Simulation summary

Calculations on cubic Ni₁₆Y₆Ge₇ in #225 with r²SCAN yield a ΔEf of -0.55 eV/atom.

With r²SCAN, we obtain for rhombohedral CoCa₃LiO₆ in #167 a lowest energy among non-FM spin configurations, referenced to FM of 4 meV per magnetic atom.